Calculated properties

Task: estimate the PBEsol result for AlGa4As5 (100) (I-4) (9.0 Å thick film).
Answer: avg. NN distance rNN 2.506 Å, slab thickness between the outermost nuclei 7.847 Å and minimum nearest-neighbour distance 2.451 Å

Q: What does PBEsol give for Au2Pd2Ni3La2 (Fmm2)?
A: The average volume per atom is 17.1 Å³/atom.

Task: estimate the LDA result for the P_S defect in MnAg2GeS4 (I-4) (1 in every 16 substituted) (remark: doubtful: it includes the strain energy of another functional's geometry).
Answer: energy of substitution 1.43 eV

Q: What does r2SCAN give for the (100) surface of FePt (C2/m) (4.3 Å film)?
A: The workfunction is 4.89 eV.